Calculated properties

compound; case; functional; shortest O–Ti distance between the molecule and the surface (O in the molecule, Ti in the surface) [Å]; elevation of the precursor's Mo above the highest non-hydrogen atom of the undisturbed layer [Å]; net Bader charge of the adsorbed molecule [e]
bare TiN(100) surface; "tricarbonyl(cycloheptatriene)molybdenum adsorbed on a full inhibitor layer of bis(dimethylamino)dimethylsilane (bound by SiMe2(NMe2)2 → SiC4H12N* + C2H6N*; 1.1 per nm²), less one molecule per cell,, 1.78 nm² cell"; r2SCAN+rVV10; 2.14; 0.5; -1.48